LiPt2Al in Fm-3m was studied in r2SCAN+rVV10, where its net spin moment equals 0.0 μB per atom.